- Li2HfBr6 (space group P-31m): TASK (remark: doubtful) electron effective mass 3.42 m_e
- InAl5AsSb5 (space group P3m1): DFT-r2SCAN formation energy -0.28 eV/atom